Computed values

Sr2AgHg (Amm2) by HSE06 -> enthalpy of formation -0.4 eV atom⁻¹
L21 CrCo2In by RPA@PBEsol (remark: doubtful: it includes the strain energy of another functional's geometry) -> enthalpy of formation 0.2 eV atom⁻¹
Ag3SbTe4 (I-42m) by HSE06 -> enthalpy of formation -0.1 eV atom⁻¹
Na2CdSnSeS3 (P1) by r2SCAN+D3(BJ) (remark: doubtful: it includes the strain energy of another functional's geometry) -> enthalpy of formation -1.0 eV atom⁻¹
Ti3Mo3AgAl (R3) by PBEsol -> enthalpy of formation -0.1 eV atom⁻¹
HgS (P42/mnm) by MS0 -> enthalpy of formation -0.1 eV atom⁻¹ [measured: HgS (α (cinnabar), P3121): formation enthalpy -58.2 kJ/mol (298 K)]
SrLa2F8 (C2/m) by PBEsol -> enthalpy of formation -4.0 eV atom⁻¹
ordered Zr0.25Ti0.75Te2 (R-3m) by r2SCAN+rVV10 (remark: doubtful: it includes the strain energy of another functional's geometry) -> enthalpy of formation -0.9 eV atom⁻¹
Ti3NbC3N (Amm2) by PBEsol -> enthalpy of formation -1.1 eV atom⁻¹
SrErAu2Ga2 (P-3m1) by PBEsol -> enthalpy of formation -0.8 eV atom⁻¹
LaCuP (I41md) by HSE06 -> enthalpy of formation -1.1 eV atom⁻¹
Pd3PtPb4 (Pm) by HSE06 -> enthalpy of formation -0.4 eV atom⁻¹
Al2BiSbO8 (Cmmm) by r2SCAN -> enthalpy of formation -2.1 eV atom⁻¹
ScGaO3 (C2/m) by SevenNet-0+D3(BJ) (machine-learned potential) -> enthalpy of formation -2.6 eV atom⁻¹
MgHg2Zn2O5 (R3m) by SevenNet-l3i5 (machine-learned potential) -> enthalpy of formation -1.1 eV atom⁻¹
LiScIrAs (F-43m) by WC -> enthalpy of formation -0.8 eV atom⁻¹
SrMgZn4 (P6/mmm) by r2SCAN+SOC -> enthalpy of formation -0.2 eV atom⁻¹
LiGaSn2O6 (R3) by RPA@r2SCAN -> enthalpy of formation -2.0 eV atom⁻¹
Ag3In (P63/mmc) by PBEsol -> enthalpy of formation -0.1 eV atom⁻¹
ordered In1.5Ga0.5BAs3 (P3m1) by r2SCAN+D3(BJ) (remark: doubtful: it includes the strain energy of another functional's geometry) -> enthalpy of formation 0.0 eV atom⁻¹
LaSb2O4I (P4/mmm) by PBEsol -> enthalpy of formation -2.0 eV atom⁻¹
ZrGe (Fm-3m) by MS-B86bl -> enthalpy of formation -0.8 eV atom⁻¹
AgLaCuGa2 (I-4m2) by MACE-MPA-0 (machine-learned potential) -> enthalpy of formation -0.4 eV atom⁻¹
ordered Ta0.25Nb1.75Pt (I4mm) by PET-OMat-S (machine-learned potential) -> enthalpy of formation -0.4 eV atom⁻¹
Ti3RuAl2 (P4/mmm) by PBEsol -> enthalpy of formation -0.4 eV atom⁻¹
GaB4P4Sb (Imm2) by r2SCAN -> enthalpy of formation -0.2 eV atom⁻¹
ordered LiMgSb0.5As0.5 (P4mm) by SCAN -> enthalpy of formation -0.6 eV atom⁻¹
Sn2MoSiO6 (R3) by r2SCAN+rVV10 -> enthalpy of formation -2.0 eV atom⁻¹
TaNb2TiC4 (P3m1) by HSE06 -> enthalpy of formation -0.3 eV atom⁻¹
ordered Cd0.75Zn0.25Se (Amm2) by vdW-DF2 -> enthalpy of formation -0.6 eV atom⁻¹
CaTiPd2 (P4/mmm) by HSE06 (remark: doubtful: it includes the strain energy of another functional's geometry) -> enthalpy of formation -0.7 eV atom⁻¹
Hf3TiZr4N2 (Fmmm) by PBEsol -> enthalpy of formation -0.8 eV atom⁻¹